Calculated properties

originally bare a-Al₂O₃ slab with 5.4 S atoms/nm² substituted on O sites, 1.11 nm² cell by r²SCAN+rVV10 (remark: a rebuilt layer, which a real surface needn't reach; from a provisional projection; one patch of a glass that a learned potential made) → mean ICOHP for S-Al pairs where the added S binds to 2 Al -6.69 eV, mean ICOBI per S–Al bond, added S with 2 Al neighbors 0.93